Calculated properties

O monovacancy next to 2 Al substituted for 2 Hf near the interface of amorphous SiO₂ capped with amorphous HfO₂, depth in a-HfO₂ = 1.2 Å, relative to interface 1 / HSE06 (remark: one site in one model; the glass itself may hold the carrier; a nearby site is lower; a lower state of another sort isn't counted; includes a wider rearrangement of the stack; involves a charge at which the stack's own anions bond to each other; this method missed its lab check) / (+2/0) charge transition level above the a-HfO₂ VBM: 0.37 eV